First-principles data

Q: What does PBEsol give for the band of the twist of CH2 bonded to C and Si (mixed with the rock of CH3 bonded to C; the lower in wavenumber of 2 such; one mode per cell) at the reacting site after the step O-H* + O-Si(nPr)Cl2* → (O)2Si(nPr)Cl* + HCl (earlier: Si(nPr)Cl3 binds at O-H and loses Cl as HCl) on a-SiO2 surface at a coverage of 4.1 OH/nm² (simulation cell of 1.5 nm²) (remark: not checked against measurements; one small patch, and a learned potential made the glass; the product may have lower forms; rough, from few k-points)?
A: The per-cell infrared absorption intensity summed over x and y in the surface plane is 7.7 km/mol.

Task: estimate the r2SCAN+rVV10 result for defective anatase TiO2 (16 f.u. cell, 2 Ti → W, 1 Ti vacancy) (minimum-energy configuration among those examined, symmetry C2, at zero applied stress, ideal anatase axes ordered a ≤ b) (remark: this method missed its lab check).
Answer: a-axis soft-mode frequency 223 cm^-1, wavenumber of the soft transverse optical phonon polarised along b 223 cm^-1, polar soft-mode frequency ω_SM along c 330 cm^-1, a-axis soft-mode contribution normalized to the a-axis ionic dielectric constant 0.09, ratio of the soft-mode dielectric strength to the ionic permittivity along b 0.09 and soft-mode fraction of the ionic dielectric constant along c 0.49

Q: What does r2SCAN+rVV10 give for one O2 molecule on suspended, defect-free monolayer InSe (at the physisorption minimum) (remark: the molecule can also react with the sheet)?
A: The displacement of the most displaced sheet atom is 0.01 Å and the total magnetic moment is 2 μ_B.

Q: What does RPBE//rev-vdW-DF2 give for the reaction ZrCpCl3* + H* → ZrCpCl2* + HCl* on Al-terminated D023-ZrAl3(110) (remark: the path's real top is probably higher; only an estimate, as no saddle converged)?
A: The activation barrier from reactants adsorbed at infinite separation is 1.27 eV.

Task: estimate the r2SCAN result for ZrSi2 [Cmcm] (C49 structure, axes c < a < b, in tension along [100], other stresses relaxed) (remark: past the first instability in r2SCAN).
Answer: volumetric strain at a tensile strain of 25% 8.8 %

Q: What does HSE06 ΔSCF on r2SCAN geometries give for the complex formed by a missing Ga atom and Cd incorporated on the Ga sublattice in zinc-blende gallium phosphide (charge -2, atom: Cd with 4 P at 2.50 to 2.76 Å, part of the defect) (remark: such values missed their lab check, which had only other elements; one k-point can split like atoms by about 0.3 eV)?
A: The Cd 3d binding energy minus that of cadmium substituting for gallium in charge state -1 is 0.15 eV.

Task: estimate the rev-vdW-DF2 result for a 4-atom palladium nucleus on the surface of monolayer MoSe2 (putative global minimum, unreacted with the surface) (remark: the same calculation in r2SCAN+rVV10 missed its lab check).
Answer: cluster binding energy per atom vs. separated adatoms on the surface (positive = bound) 0.26 eV, dissociation energy for loss of one atom as an isolated adatom 0.53 eV, formation energy per atom relative to the bulk metal 1.59 eV, cluster binding energy per atom with respect to atoms in vacuum (> 0 if bound) 2.43 eV and fragmentation energy into adsorbed clusters of 2 and 2 atoms 0.86 eV

Task: estimate the rev-vdW-DF2 result for SiH4* → SiH3* + H* on Nb-precovered, Si-terminated NbSi2(10-12) (16.9 Nb/nm²) (A = 1.53 nm²) (remark: this method missed its lab check on clean surfaces' barriers; the surface itself rearranges; the layer rearranges into a lower form than its reference; an adsorbed state may be short-lived; counts from the reactant's rearranged layer; the layer is metastable).
Answer: reverse activation barrier from the separately adsorbed products 0.76 eV

Task: estimate the r2SCAN with HSE06 band edges + a polaron self-interaction correction result for Y incorporated on the Ti sublattice in tetragonal barium titanate [#99] (remark: the perfect host is probably unstable at 0 K; the carriers may be the host's own; a charge may not be stable; less sure for a partly filled d or f shell; the host's gap is unsure; the carriers probably lie mostly on the host's atoms; this method missed its lab check).
Answer: (+/0) charge transition level above the VBM 0.19 eV and donor ionization energy (+/0) 3.12 eV

Task: estimate the ωB97X-D3(BJ) result for an intermediate in the gas-phase ligand-exchange reaction TaCl5 + In(CH3)3 → Ta(CH3)Cl4 + In(CH3)2Cl (2S+1 = 1, bonds present: old and new, off-path structure).
Answer: In–Cl distance (bond formed in the reaction) 2.49 Å and indium-chlorine bond order from Mayer analysis for the bond that the reaction forms 0.47

Task: estimate the r2SCAN+rVV10 result for the reaction F* + H* → HF(g) (recombinative desorption) at two bonded surface atoms (Ge-F and Sn-H) on otherwise H-covered Ge(110) (1.36 nm² cell).
Answer: TS distance between the F and H atoms that become bonded 1.32 Å, transition-state interatomic distance of the Sn–H bond broken in the reaction 1.95 Å, transition-state interatomic distance of the Ge–F bond broken in the reaction 1.98 Å and lower bound on the TS imaginary frequency 1147 cm^-1

Task: estimate the r2SCAN with semicore states result for an O atom (bonded to 3 Ga at 1.81 to 2.09 Å) in amorphous Ga2O3 (defect-free, quenched sample 5) (remark: such values missed their lab check; a learned potential made the glass; the sign means little, as η is near 1).
Answer: ¹⁷O QCC (C_Q) -5.13 MHz

Q: What does RPBE ΔSCF on r2SCAN+rVV10 geometries give for an N atom (bonded to 2 N, and to Co of the surface) of intact adsorbed benzotriazole on pristine cobalt (0001) substrate (coverage = 1.19/nm2) (remark: its lab check passed, but had no case like this)?
A: The N 1s core-level binding energy relative to E_F (calibrated against one experimental peak) is 399.44 eV.

Q: What does LAK on r2SCAN geometries give for an O atom (bonded to 1 In and 3 Ga; 3.11 Å from the defect) at an O vacancy holding two H (charge +2; as one H on metal and a hydroxyl; the missing O was bonded to 3 Ga; nearest metals Ga at 1.8 Å, Ga at 2.3 Å, Ga at 2.7 Å, Ga at 3.0 Å and Ga at 3.0 Å) in In-Ga-O in the amorphous phase (In:Ga at. ratio 1:2) (remark: such values missed their lab check; a learned potential made the glass; the sign means little, as η is near 1)?
A: The ¹⁷O QCC (C_Q) is -3.03 MHz.

Q: What does r2SCAN+rVV10 give for the reaction Ge-Ge + HCl → Ge-Cl + H-Ge of one molecule with one Ge-Ge bond in amorphous GeSe (at one 2.59 Å bond picked for a low product, with the attacked Ge bonded to 2 Se and 1 Ge, and the leaving Ge to 3 Se and 1 Ge at angles of 107°, 116° and 122° to the bond) (remark: a learned potential made the glass; the molecule splits at another bond first)?
A: The ZPE-corrected minus uncorrected reaction energy (both measured from the free gas and the empty glass) is 0.05 eV.

Task: estimate the r2SCAN on HSE06 geometries result for the complex formed by Ga incorporated on the Zr sublattice and Cl incorporated on the O sublattice in monoclinic zirconia [#14] (charge -1, spin 1/2, on the O site with 3 Zr at a mean 2.09 Å, about C1 symmetry, nucleus: Zr with 6 O at 2.12 to 2.29 Å and 1 Cl at 2.51 Å, with the most spin) (remark: this charge is never the stable one).
Answer: atomic spin population (Voronoi partitioning) 0.322 electrons